{"compound": "silver antimony selenide (AgSbSe₂)", "space_group": "P3m1, no. 156", "method": "PET-OMAD-S (machine-learned potential)", "formation energy [eV per atom]": -0.02, "observed": "AgSbSe2 (Fm-3m): formation enthalpy -91 kJ/mol (298 K, EMF)"}
{"compound": "Rh₃LaSi₂", "space_group": "P6/mmm, no. 191", "method": "DFT (LDA)", "formation energy [eV per atom]": -1.03}
{"compound": "RbBiTe2", "space_group": "P63/mmc", "method": "DFT-PBEsol", "formation energy [eV per atom]": -0.60}
{"compound": "SnTiSr₂O₆", "space_group": "P4/mmm, no. 123", "method": "DFT-PBE", "formation energy [eV per atom]": -2.64}
{"compound": "Ag₃LaBa₂O₇", "space_group": "Pmmm, no. 47", "method": "optB88-vdW", "remark": "doubtful: it includes the strain energy of another functional's geometry", "formation energy [eV per atom]": -1.82}
{"compound": "NbTa₂Si₆", "space_group": "C222, no. 21", "method": "DFT-PBE", "formation energy [eV per atom]": -0.51}
{"compound": "InBi₃S₃Se₃", "space_group": "R3m, no. 160", "method": "PBE+D3(BJ)", "formation energy [eV per atom]": -0.46}
{"compound": "ordered W₀.₅Mo₀.₅Se₂", "space_group": "P-6m2, no. 187", "method": "rev-vdW-DF2", "formation energy [eV per atom]": -0.62}
{"compound": "AgCo", "space_group": "Cmmm, no. 65", "method": "MACE-MPA-0 (machine-learned potential)", "formation energy [eV per atom]": 0.49}
{"compound": "germylene (GeH₂)", "space_group": "P2₁2₁2₁, no. 19", "method": "DFT (LDA)", "formation energy [eV per atom]": 0.24}
{"compound": "Bi2MnGeTe5", "space_group": "P3m1", "method": "rev-vdW-DF2", "formation energy [eV per atom]": -0.13}
{"compound": "PbCd2Se3", "space_group": "Imm2", "method": "DFT-PBEsol", "formation energy [eV per atom]": -0.45}
{"compound": "Al₂InSc₃N₆", "space_group": "Cm, no. 8", "method": "PET-OMAD-S (machine-learned potential)", "formation energy [eV per atom]": -1.33}
{"compound": "Ru₃LaGeSi", "space_group": "P-6c2, no. 188", "method": "DFT-PBEsol", "formation energy [eV per atom]": -0.54}
{"compound": "InCuAgCo₃", "space_group": "P3m1, no. 156", "method": "MACE-MPA-0 (machine-learned potential)", "formation energy [eV per atom]": 0.36}
{"compound": "AlNbC2", "space_group": "R-3m", "method": "SCAN", "remark": "doubtful: it includes the strain energy of another functional's geometry", "formation energy [eV per atom]": -0.16}
{"compound": "ordered Hg₀.₅Zn₀.₅Te", "space_group": "P3m1, no. 156", "method": "DFT-PBE", "formation energy [eV per atom]": -0.31}
{"compound": "HgBa2Ca2Mn3O8", "space_group": "P4/mmm", "method": "DFT (LDA)", "formation energy [eV per atom]": -2.47}
{"compound": "In2Ga3Al3N8", "space_group": "Pm", "method": "MACE-MPA-0 (machine-learned potential)", "formation energy [eV per atom]": -0.68}
{"compound": "AgNiY₂Mg", "space_group": "Cmmm, no. 65", "method": "BLYP", "formation energy [eV per atom]": -0.45}
{"compound": "ordered PbS₀.₅Se₀.₅", "space_group": "Amm2, no. 38", "method": "rev-vdW-DF2", "formation energy [eV per atom]": -0.57}
{"compound": "ordered Cd₀.₅Hg₀.₅S₀.₈₇₅Se₀.₁₂₅", "space_group": "Pm, no. 6", "method": "DFT-PBEsol", "formation energy [eV per atom]": -0.40}
{"compound": "AlIn₂P₂As", "space_group": "Cm, no. 8", "method": "DFT-r2SCAN", "remark": "doubtful: it includes the strain energy of another functional's geometry", "formation energy [eV per atom]": -0.48}
{"compound": "ordered RuCl₁.₅I₁.₅", "space_group": "Amm2, no. 38", "method": "PET-OMat-S (machine-learned potential)", "remark": "doubtful: it includes the strain energy of another functional's geometry", "formation energy [eV per atom]": -0.46}